Formula & Symmetry & Case & Functional & Remark & Heat of formation [eV atom⁻¹] & expt. \\
\hline
GeSSe & Cc & - & PET-OMat-S (machine-learned potential) & - & -0.3 & - \\
Ge$_{2}$Sb$_{4}$SeTe$_{7}$ & Cm & - & r2SCAN+rVV10 & - & -0.1 & - \\
SrCaMo$_{2}$O$_{8}$ & I$\bar{4}$ & - & PBEsol & doubtful: it includes the strain energy of another functional's geometry & -2.6 & - \\
Pt2SSe3 & Pm & - & rev-vdW-DF2 & - & -0.4 & - \\
orthorhombic BaI$_{2}$ & - & - & SevenNet-0 (machine-learned potential) & - & -2.0 & formation enthalpy -144.5 kcal/mol (298 K) \\
Hf$_{2}$ZrSTe$_{3}$Se$_{2}$ & Cm & - & rev-vdW-DF2 & - & -1.1 & - \\
Na$_{2}$In$_{3}$Sn$_{3}$ & Pmmm & - & PBE & - & -0.1 & - \\
MoGeSi & Fdd2 & - & r2SCAN & - & -0.2 & - \\
Cu12AlZnBi2 & P-6m2 & - & r2SCAN & - & 0.1 & - \\
PbSiGe$_{2}$ & Pmn2$_{1}$ & - & PBEsol & - & 0.2 & - \\
Y$_{4}$C$_{4}$IBr$_{3}$ & - & freestanding sheet & PET-MAD-S 1.6 (machine-learned potential) & - & -1.3 & - \\
HfZrCN & Pmn2$_{1}$ & - & r2SCAN+D3(BJ) & doubtful: it includes the strain energy of another functional's geometry & -1.4 & - \\
Ge$_{2}$PBr & Pmn2$_{1}$ & freestanding sheet, 1 layer & r2SCAN & doubtful: it includes the strain energy of another functional's geometry & -0.2 & - \\
Ti$_{3}$CrN$_{4}$ & Pm$\bar{3}$m & - & optB86b-vdW & doubtful: it includes the strain energy of another functional's geometry & -1.6 & - \\
PbSO$_{3}$ & P2$_{1}$/m & - & PBEsol & - & -1.4 & PbSO3 (phase not stated): formation enthalpy -669.9 kJ/mol (298 K) \\
Al$_{3}$InGa$_{4}$As$_{8}$ & R3m & - & PBEsol & - & -0.3 & - \\